MnPtGa2 (Fm-3m), same cell size and shape as MnCoGa2 by DFT (PBEsol) -> mean Fermi velocity 5.253 10⁵ m/s, largest spin moment on one atom 0.000 μB
PtCoGeSi (Pmc21), -3% uniaxial strain along [100] by DFT (PBE) -> longest distance from Ge to its first shell of neighbours 2.832 Å, mean transverse strain 1.147 %
MnCoPd3Fe3 (Pmm2) by DFT (PBE) -> magnetic moment 1.9 μB/atom
Na2ZnMnO4 (P-6m2) by DFT (PBE) (remark: doubtful) -> spin polarisation near the Fermi level 94.64 %, largest spin moment on one atom 2.852 μB